Simulation summary

hexagonal ZrN (zirconium nitride) (P63/mmc), (0001)-plane biaxial strain: +3% by LDA (remark: doubtful) → average Fermi velocity 4.678 10⁵ m/s
SiGe (P63/mmc) by optB88-vdW → average Fermi velocity 11.56 10⁵ m/s, total energy with respect to the Cm structure 385.4 meV per atom
orthorhombic Mo2 Pt1 Rh1 (Pmm2) by PBEsol (remark: doubtful) → average Fermi velocity 4.186 10⁵ m/s
beta1-trinickel silicide by LDA → average Fermi velocity 1.696 10⁵ m/s